Computed values

- Hf2V3Rh (R-3m): optB88-vdW DOS near EF (about ±0.4 eV) 0.949 states/eV per atom